formula  space group  functional  DOS near E_F (about ±0.2 eV) [states/eV per atom]  average v_F [10⁵ m/s]  G_VRH [GPa]  polycrystalline Young's modulus (Hill) [GPa]  single-crystal elastic constant C11 [GPa]  single-crystal elastic constant C12 [GPa]
MoSiSb  I4mm  DFT (PBEsol)  0.481  6.353  86.80  216.6  302.5  89.86